Computed values

At the LAK on r2SCAN geometries level, an O atom (bonded to 3 In at 2.07 to 2.13 Å) in amorphous phase of InGaZnO$_4$ (270 K/ps quench) (defect-free, quenched sample 1) (remark: such values missed their lab check; a learned potential made the glass) shows a ¹⁷O quadrupole coupling C_Q (eQV_zz/h) of 4.41 MHz.